crystal & symmetry & case & theory & remark & result \\
\hline
amorphous Ga-Zn mixed oxide with a molar Ga-to-Zn ratio of 5:1 & - & O atom (neighbours Ga at 1.91 Å (which has 5 O), Zn at 1.92 Å (5 O), Ga at 2.07 Å (5 O), Zn at 2.13 Å (5 O); 3.68 Å from the defect) at an O vacancy (charge 0; the missing O was bonded to 3 Ga; nearest metals Ga at 1.6 Å, Ga at 1.7 Å, Ga at 2.1 Å, Zn at 2.8 Å and Ga at 3.0 Å) & LAK on r²SCAN geometries & such values missed their lab check; a learned potential made the glass & quadrupole coupling C_Q of ¹⁷O 2.58 MHz; field-gradient asymmetry η 0.35 \\
monoclinic HfO2 & P21/c & C on O's site next to Si on Hf's site, charge -1, spin 1/2, on the O site with 4 Hf at a mean 2.20 Å, about C1 symmetry, nucleus: Hf with 6 O at 2.03 to 2.26 Å and 1 C at 2.38 Å, 2.38 Å from the atom with the most spin & HSE06 hybrid DFT & this charge is never the stable one & net spin on the atom (in its Voronoi cell) 0.058 electrons; net s spin on the atom (in its PAW sphere) 0.002 electrons; net p spin on the atom (in its PAW sphere) 0.005 electrons; net d spin on the atom (in its PAW sphere) 0.040 electrons \\
SiH4(ad) → SiH3(ad) + H(ad) on Ni/Si-terminated NiSi(111) precovered with PF3 at 2.6 × 10¹⁴ cm⁻² & - & in-plane cell area 1.16 nm² & optB88-vdW//rev-vdW-DF2 & the same calculation in rev-vdW-DF2 missed its lab check on clean surfaces' barriers & activation barrier from the adsorbed reactant 0.32 eV; reverse activation barrier from the separately adsorbed products 1.63 eV; energy of the transition state relative to the gas-phase reactant -0.06 eV \\
2H-aluminium nitride & - & vacancy–Ca complex (VAl–CaAl), net magnetization 2 μB (q = -2), 1 μB (q = -3), metastable geometry for q = -2 & r2SCAN meta-GGA & the pair isn't bound at some charges; this method missed its lab check & transition level above valence band (-2/-3) 2.14 eV; transition level below conduction band (-2/-3) 2.77 eV \\
first-order saddle point on the gas-phase ligand-exchange pathway from TaBr5 + GeH4 to TaHBr4 + GeH3Br & - & S = 0 pathway & ωB97X-D3(BJ) & - & Ge-Br distance (forming bond) 2.60 Å; Ge-Br Mayer bond order (forming bond) 0.51 \\
reaction CH3CH2OH* → CH3CHOH* + H* on Ru(0001) precovered with 1.3 COD per nm² & - & 1.59 nm² cell, cod: 1,5-cyclooctadiene & optB88-vdW//rev-vdW-DF2 & the same calculation in rev-vdW-DF2 missed its lab check on clean surfaces' barriers; it binds differently on the clean surface; the clean surface's cell may differ in width & energy of the transition state less that on the clean surface, both relative to the gas 0.32 eV \\
α-cristobalite SiO2(101) with 4.9 single silanols per nm² & - & band of the O-H stretch of OH bonded to Si (one mode per cell) at the reacting site after the step Hf-O-H* + ZrCl4 → Hf-O-ZrCl3* + HCl (earlier: HfCl4 binds at O-H and loses Cl as HCl, then H2O replaces the grafted group's Cl with OH, releasing HCl (three times)), 1.6 nm² cell & GGA-PBEsol & not checked against measurements; the product may have lower forms; rough, from few k-points & infrared intensity (per cell, summed over both in-plane directions) 320 km/mol \\
an O vacancy near the interface of amorphous Y2O3 on amorphous SiO2 & - & 1.3 Å into the amorphous SiO2 from interface 1, at a site bonded to 2 Si + 1 Y, Fermi level at the VBM of amorphous Y2O3, against O2 molecules & HSE06 hybrid DFT & one site in one model; not checked against measurements & formation energy (charge 0) 5.63 eV \\
amorphous In-Ga mixed oxide with a molar In-to-Ga ratio of 2:1 & - & In atom (bonded to 6 O; 3.15 Å from the defect) at an O vacancy holding one H (charge -1; as H on metal; the missing O was bonded to 2 In and 1 Ga; nearest metals Ga at 1.5 Å, In at 2.0 Å, In at 2.6 Å, In at 3.2 Å and Ga at 3.2 Å) & HSE06 on r²SCAN geometries & such values missed their lab check, which had only other elements; a learned potential made the glass; it may ionize in a larger cell; metals trap two of the electrons, and in HSE06 such forms are almost never as stable as charge +1 & quadrupole coupling C_Q of ¹¹⁵In 276 MHz \\
gas-phase ion-pair formation e⁻ + Pt(OH)(Me-amd) → Pt(Me-amd)⁺ + OH⁻ + e⁻ & - & Me-amd: N,N'-dimethylacetamidinato & ωB97M-V//ωB97X-D3(BJ) & not checked against measurements & thermochemical threshold energy at 0 K 8.64 eV \\
HfZrO4 & Pc & Sr on Hf's site, polar orthorhombic phase, Hf and Zr in alternate (001) planes, charge -1, spin 1/2, about C1 symmetry, nucleus: Zr with 7 O at 2.01 to 2.35 Å, 2.1 Å from the atom with the most spin & DD-PBE0 on HSE06 geometries & this charge is never the stable one; the isotropic part lacks core polarization & axial ⁹¹Zr hyperfine coupling b (A∥ = a + 2b) 0.84 MHz \\
α-AlF3(11-20) & - & ligand transfer F* + TiCl4 → Cl* + TiFCl3, which hands Cl to a top Al atom (originally bonded to 5 F), surface area of 1.39 nm² per cell & r²SCAN+rVV10 & this method missed its lab check on barriers; a higher saddle may lie on the way; a lower path may exist; a more strongly bound state lies off this path & overall barrier (largest rise from any state to a later one, desorption included) 1.73 eV \\